r²SCAN predicts that W-site Ru at the commensurate tetragonal WSi2(110)/TiN(111) heterointerface, Ti-terminated on the TiN side (substituting on the most open W site, one solute atom per 0.71 nm², matched at 4:9 surface cells, rotated by 0.2°, TiN strained by 1.2% and 0.4%) (remark: not checked against measurements; an idealized interface, with no sites tried inside the TiN) has a solute binding energy relative to a substitutional site in bulk WSi2, negative if bound of -1.24 eV.

r²SCAN predicts that Mo substituting for W at the (114)[1-10] symmetric tilt grain boundary in C11b WSi2 (substituting on the most compressed W site, one solute atom per 0.82 nm²) (remark: not checked against measurements) has a solute binding energy relative to a substitutional site in bulk WSi2, negative if bound of -0.01 eV.